Calculated properties

formula  space group  system  method  average nearest-neighbor distance ⟨dNN⟩ [Å]  distance between the top and bottom atomic planes of the slab [Å]  shortest interatomic distance [Å]
ordered Cd0.5Zn0.5S  Pmc2_1  (010) surface, 6.9 Å thick  hybrid DFT (HSE06)  2.375  4.878  2.338